{"formula": "BaYNiS3", "sg": "Cmcm", "xc": "DFT-r2SCAN", "average QTAIM charge of Ba [e]": 1.48, "average QTAIM charge of Y [e]": 1.98, "average QTAIM charge of Ni [e]": 0.43, "average QTAIM charge of S [e]": -1.30}
{"formula": "LaYPt2Ge4", "sg": "Immm, #71", "xc": "DFT-r2SCAN", "average QTAIM charge of La [e]": 1.59, "average QTAIM charge of Y [e]": 1.72, "average QTAIM charge of Pt [e]": -1.30, "average QTAIM charge of Ge [e]": -0.18}